Crystal; System; Theory; F–Ge bond length to the surface before the recoil [Å]; pre-recoil Bader charge QB of the F that receives the kick [e]
p(2×2)-reconstructed Ge(100) slab (initially adsorbate-free, tilted dimers) with F added at a surface density of 6.3 nm⁻²; recoil ejection of F from the surface, outermost F atom with 1 F-Ge bond to the surface, recoil along the outward surface normal, 1.28 nm² cell, 0 K; DFT (r2SCAN); 1.76; -0.65